Computed values

| Formula | Symmetry | System | Functional | Remark | Result |
|---|---|---|---|---|---|
| ordered TiS0.5Se1.25Te0.25 | P3m1, trigonal | - | r2SCAN+D3(BJ) | - | calculated band gap 0.0 eV |
| ordered Mg0.25Cd0.25Zn0.5O | I-4m2, tetragonal | ε_biax = +3% in the (001) plane | r2SCAN | - | calculated smallest direct gap 2.477 eV |
| Al5Sb3As2 | Cm | +2.25% biaxial strain in the (001) plane, other dimensions held | HSE06 | - | calculated smallest direct gap 1.787 eV; energy relative to the unstrained cell 11.90 meV/atom; mean in-plane stress, positive in tension 3.035 GPa |
| Sc2BiSb5S12 | P1 | - | DD-PBE0 | - | calculated band gap 2.3 eV |
| NbZrAg | I4mm | - | PBEsol | - | energy of formation 0.0 eV per atom |
| TiVSn2O8 | Immm, orthorhombic | - | r2SCAN+rVV10 | - | calculated band gap 0.8 eV |
| ordered Ti2Mo0.5W0.5Al3 | C2/m, monoclinic | uniaxially strained by -0.8% along [010] | PET-OMat-S (machine-learned potential) | - | volume 16 Å³ per atom |
| ZrRuAl | P-62m, hexagonal | - | PBEsol | - | energy of formation -0.6 eV per atom |
| Ru3AgNi2 | P3m1 | - | HSE06 | doubtful | volume 14 Å³ per atom |
| Fe5SiAs | P4/mmm | -1% biaxial strain in the (001) plane | HSE06 | - | density of states within about 0.2 eV of the Fermi level 0.315 states/eV per atom; spin polarisation near the Fermi level -19.97 %; largest spin moment on one atom 2.730 μB |
| ordered AlAs0.8Sb0.2 | I-4, tetragonal | uniaxially strained by +1.6% along [001] | r2SCAN | - | volume 24 Å³ per atom |
| Cs2ZnI3Cl | Immm, orthorhombic | - | PBEsol | - | mean electron mass 0.46 electron masses |
| LiAg2La3O6 | C2/m, monoclinic | - | r2SCAN | - | lowest optical phonon at the zone centre (negative if imaginary) 45.39 cm⁻¹; mean electronic relative permittivity 4.040; long-wavelength refractive index (mean over directions) 2.010 |
| Sb2AsP9 | P1, triclinic | - | rVV10 | - | density of states within about 0.4 eV of the Fermi level 0.217 states/eV per atom; highest zone-centre vibration of the computed cell 396.4 cm⁻¹; energy of mixing from AsP3 and SbP3 in the Pm structure 4.557 meV/atom |
| SbRh3 | Pm-3m, cubic | ε_biax = -1.2% in the (001) plane | PET-OMat-S (machine-learned potential) | - | volume 15 Å³ per atom |
| graphite (C) | P63/mmc, hexagonal | uniaxially strained by +1% along [1-100] | r2SCAN+rVV10 | - | energy relative to the unstrained cell 2.889 meV/atom; uniaxial stress, positive in tension 10.55 GPa |